Computed values

Calculations on gaseous CH (name: methylidyne) with ωB97X-D3(BJ) yield a Hirshfeld charge on the C atom of -0.03 e, a Hirshfeld charge on the H atom of 0.03 e, a Hirshfeld spin population on the C atom of 0.94 and a Hirshfeld spin population on the H atom of 0.06.
With ωB97X-D3(BJ), we obtain for gaseous CCl2Br (name: bromodichloromethyl radical) a Hirshfeld charge on the C atom of -0.05 e, a Hirshfeld charge on each Cl atom of 0.01 e, a Hirshfeld charge on the Br atom of 0.03 e, a Hirshfeld spin population on the C atom of 0.60, a Hirshfeld spin population on each Cl atom of 0.14 and a Hirshfeld spin population on the Br atom of 0.12.